Q: What does r²SCAN+D3(BJ) give for Se5TeZr3 (P31m, trigonal) (in the Ti3TeSe5 lattice)?
A: The average DOS within approximately ±0.2 eV of the Fermi level is 0.190 states/eV per atom.

Q: What does OFR2 give for VRu2 (Immm) (-1.6% biaxial strain in the (100) plane)?
A: The average DOS within approximately ±0.2 eV of the Fermi level is 1.351 states/eV per atom, the mean magnitude of the group velocity on the Fermi surface is 3.397 10⁵ m/s, the total energy per atom referenced to zero strain is 10.06 meV/atom and the half-trace of the in-plane stress tensor (compression negative) is -7.369 GPa.

Q: What does HSEsol give for AgCoCuTi (P4mm, tetragonal) (at 4 GPa)?
A: The average DOS within approximately ±0.2 eV of the Fermi level is 0.699 states/eV per atom and the mean magnitude of the group velocity on the Fermi surface is 2.724 10⁵ m/s.

Q: What does DFT-LDA give for ordered SnCdSe1.5Te0.5 (Pm, monoclinic)?
A: The average DOS within approximately ±0.2 eV of the Fermi level is 0.110 states/eV per atom.

Q: What does GGA-PBEsol give for AsCaPt (P-6m2, hexagonal)?
A: The average DOS within approximately ±0.2 eV of the Fermi level is 0.439 states/eV per atom, the unscreened plasma energy averaged over polarisation directions is 5.103 eV, the basal-plane Drude plasma energy ħω_p is 5.746 eV, the ωp ∥ c is 3.476 eV, the directionally averaged resistivity–mean free path product is 13.73 10⁻¹⁶ Ω m² and the bulk resistivity × MFP, basal plane is 11.73 10⁻¹⁶ Ω m².

Task: estimate the rMS-RPBEl result for TiZn3 (P63/mmc, hexagonal).
Answer: average DOS within approximately ±0.2 eV of the Fermi level 0.475 states/eV per atom

Q: What does r²SCAN give for AuNNbZr2 (P4/mmm, tetragonal)?
A: The average DOS within approximately ±0.2 eV of the Fermi level is 0.521 states/eV per atom.

Q: What does LAK give for AlW3 (P4/mmm, tetragonal)?
A: The average DOS within approximately ±0.2 eV of the Fermi level is 0.687 states/eV per atom and the mean magnitude of the group velocity on the Fermi surface is 5.102 10⁵ m/s.

Task: estimate the WC result for Nb3TaMo4 (P4/mmm).
Answer: average DOS within approximately ±0.2 eV of the Fermi level 0.578 states/eV per atom

Q: What does rev-vdW-DF2 give for ordered HfSe1.5Te0.5 (Cm, monoclinic) (at 4 GPa)?
A: The average DOS within approximately ±0.2 eV of the Fermi level is 0.135 states/eV per atom.

Q: What does r²SCAN+D3(BJ) give for S2Se2SnZr (Pm, monoclinic) (at 6 GPa)?
A: The average DOS within approximately ±0.2 eV of the Fermi level is 0.085 states/eV per atom.

Task: estimate the HSE result for COTi4 (P2/m, monoclinic).
Answer: average DOS within approximately ±0.2 eV of the Fermi level 0.500 states/eV per atom

Task: estimate the HSE result for SeTi2 (P63/mmc, hexagonal) (-3.6% equibiaxial strain in (0001), other strain components zero).
Answer: average DOS within approximately ±0.2 eV of the Fermi level 0.356 states/eV per atom, total energy per atom referenced to zero strain 40.40 meV/atom and half-trace of the in-plane stress tensor (compression negative) -11.54 GPa

Q: What does r²SCAN give for AgAlCu2 (P4mm, tetragonal)?
A: The average DOS within approximately ±0.2 eV of the Fermi level is 0.254 states/eV per atom, the mean magnitude of the group velocity on the Fermi surface is 11.36 10⁵ m/s, the unscreened plasma energy averaged over polarisation directions is 8.215 eV, the basal-plane Drude plasma energy ħω_p is 8.273 eV, the ωp ∥ c is 8.097 eV and the directionally averaged resistivity–mean free path product is 8.514 10⁻¹⁶ Ω m².

Task: estimate the OFR2 result for IrAg2CuAl4 (P3m1) (+1.6% uniaxial strain along [11-20], other dimensions held).
Answer: average DOS within approximately ±0.2 eV of the Fermi level 0.241 states/eV per atom

Task: estimate the GGA-PBEsol result for CoIr5 (P4/mmm, tetragonal).
Answer: average DOS within approximately ±0.2 eV of the Fermi level 1.021 states/eV per atom, spin polarisation near the Fermi level -9.12 %, VRH shear modulus G 222.8 GPa, VRH Young's modulus 552.2 GPa, elastic tensor component C11 686.7 GPa and elastic tensor component C12 154.8 GPa